bare Cu(111) versus methylated amorphous SiO$_2$ (SiOCH model) with 2.8 Si-CH$_3$ per nm² and 1.4 OH per nm², initial uptake of bis(ethylcyclopentadienyl)ruthenium after the inhibitor hexamethyldisilazane (100 Pa; a layer with a one-molecule gap in each cell wherever it stays, which leaves SiOCH with none), 10 Pa precursor partial pressure
functional: transition-state theory on r²SCAN+rVV10 (no better than guessing on published processes)
remark: this method missed its lab check on sticking probabilities; first steps on ideal surfaces, not a film's selectivity; one patch of a glass that a learned potential made; the limits are for a further step that takes 1 s or no time; the slab may have a lower form; this approach missed its lab check on selectivity; uptake on Cu(111) may be too high; uptake on SiOCH may be too high
lower limit of log_10[R$_{uptake}$(Cu(111))/R$_{uptake}$(SiOCH)] at 150 °C: 16.4
upper limit of log10 of the uptake rate on Cu(111) over that on SiOCH at 150 °C: 22.8